NaLiAl2Se4 [C2221] was studied in PBEsol, where its transverse speed of sound in a polycrystal equals 1.634 km/s and its elastic Debye temperature equals 186.8 K.

Si [C2/m] was studied in r2SCAN, where its transverse speed of sound in a polycrystal equals 5.151 km/s and its elastic Debye temperature equals 615.2 K. As measured, Si (Fd-3m) has a transverse speed of sound of 5.34 km/s and a Debye temperature of 640 K.

Within PBE, Os1 Pt2 [Immm] is found to have a transverse speed of sound in a polycrystal of 2.467 km/s and an elastic Debye temperature of 332.6 K.

Within WC, Cu1 O2 Ti1 [R-3m] is found to have a transverse speed of sound in a polycrystal of 2.982 km/s and an elastic Debye temperature of 450.4 K.

Within rev-vdW-DF2, Cd1 Pb2 Te3 [C2] is found to have a transverse speed of sound in a polycrystal of 1.449 km/s and an elastic Debye temperature of 146.6 K.

Within PBE, In2 S1 Se1 [Pmn2<sub>1</sub>] is found to have a transverse speed of sound in a polycrystal of 1.668 km/s and an elastic Debye temperature of 181.2 K.

Within PBEsol, B1 Ga1 N2 [R3m] is found to have a transverse speed of sound in a polycrystal of 5.051 km/s and an elastic Debye temperature of 817.9 K.

Ag1 Cs1 O1 [Cmcm] was studied in PBEsol, where its transverse speed of sound in a polycrystal equals 0.933 km/s and its elastic Debye temperature equals 102.3 K.

Within r2SCAN, yttrium antimonide [P6<sub>3</sub>/mmc] is found to have a transverse speed of sound in a polycrystal of 2.647 km/s and an elastic Debye temperature of 278.7 K.

In1 N4 Sc1 Y2 [C2/m] was studied in PBE, where its transverse speed of sound in a polycrystal equals 4.063 km/s and its elastic Debye temperature equals 563.8 K.

Within SevenNet-0 (machine-learned potential), Hf2 La1 O7 Sc1 [C2/c] (ordered, space group C2, 33% unlike pairs) is found to have a transverse speed of sound in a polycrystal of 2.077 km/s and an elastic Debye temperature of 274.1 K.

Al3P2As [I-4m2] was studied in LDA, where its transverse speed of sound in a polycrystal equals 3.944 km/s and its elastic Debye temperature equals 474.7 K.

TaNbW2 [C2/m] (C2/m order with 67% unlike pairs) was studied in PET-OMAD-S (machine-learned potential), where its transverse speed of sound in a polycrystal equals 2.072 km/s and its elastic Debye temperature equals 272.4 K.

Within PBEsol, As1 K1 Mn1 [P4/nmm] is found to have a transverse speed of sound in a polycrystal of 2.160 km/s and an elastic Debye temperature of 247.9 K.

Si1 Sn1 [R-3m] was studied in optB88-vdW, where its transverse speed of sound in a polycrystal equals 2.395 km/s and its elastic Debye temperature equals 260.6 K.

Al4 As1 P3 [Amm2] was studied in PBE, where its transverse speed of sound in a polycrystal equals 4.122 km/s and its elastic Debye temperature equals 490.5 K.